Simulation summary

(001)-oriented triclinic C₆H₃B₃F₉K₃ surface (No. 2), terminated by F over F and B | r²SCAN+rVV10 | outer atoms move out from slab middle (F) -0.09 Å
pseudocubic Si3P4 (P-43m), (110) surface, ending in P over 2 Si, from the bulk band edges | DFT (r2SCAN) | ionization energy 5.19 eV
rhombohedral CdSnF₆ (No. 148), Sb at the Sn position | r²SCAN with HSE06 band edges | unpaired electrons (charge +1) 0.00 | unpaired electrons (charge 0) 1 | unpaired electrons (charge -1) 0.00
La3C3Cl2 (P21/c), (100) surface, ending in Cl over Cl and La | DFT (r2SCAN) | tensile surface stress averaged over directions 0.0 N/m
orthorhombic YMgInS₄ (No. 74), N at the S position, 8i site at (0.24, 0.25, 0.01), under the growth conditions most favorable for the defect | r²SCAN with HSE06 band edges (remark: further charges may be stable) | formation energy with Fermi level in mid gap 2.79 eV
monoclinic ordered ZrSe₀.₅S₁.₅ (No. 12), vacancy on the S sublattice, 4i site at (0.37, 0, 0.05), under the growth conditions most favorable for the defect | r²SCAN+rVV10 with HSE06 band edges (remark: further charges may be stable) | formation energy with Fermi level at valence band top (charge +2) -0.46 eV | formation energy with Fermi level at valence band top (charge +1) 0.83 eV | formation energy with Fermi level at valence band top (charge 0) 2.16 eV
orthorhombic FeAs₄ (No. 20), Se at the As position, 8c position, (x, y, z) = (0.18, 0.19, 0.62), growth chemical potentials minimizing the defect's E_form | r²SCAN with HSE06 band edges | formation energy with Fermi level in mid gap 0.56 eV
(102)-oriented orthorhombic Ca₃MgO₄ surface (No. 47), terminated by Ca₃MgO₄ over Ca₃MgO₄ | DFT (r2SCAN) | outer atoms move out from slab middle (Ca) 0.03 Å | outer atoms move out from slab middle (Mg) -0.27 Å
Sr3Al2Si2 (Immm), (011) surface, ending in half a plane of Sr over Sr and Si | DFT (r2SCAN) | tensile surface stress averaged over directions 0.4 N/m
Zn4TeSe3 (R3m), Se on Zn's site, site 3a at 0 0 0.49 | r²SCAN+rVV10 with HSE06 band edges (remark: further charges may be stable) | transition level above valence band (0/-1) 0.90 eV | transition level below conduction band (0/-1) 0.61 eV | transition level above valence band (-1/-2) 1.12 eV | transition level below conduction band (-1/-2) 0.40 eV
(100)-oriented tetragonal Ti₂MnCoRh₂Ga₂ surface (No. 115), terminated by TiCoRhGa over TiMnRhGa | DFT (r2SCAN) | work function 4.41 eV
CuSbS3 (R-3), (0001) surface, ending in 3 S over Cu, from the bulk band edges | r²SCAN+rVV10 | ionization energy 5.96 eV